DFT results

At the B2GP-PLYP-D3(BJ)//ωB97X-D3(BJ) level, the gas-phase dissociative electron attachment e⁻ + BHMeCl → BHCl⁻ + CH3 (remark: not checked against measurements) shows a thermodynamic threshold energy at 0 K of 3.89 eV.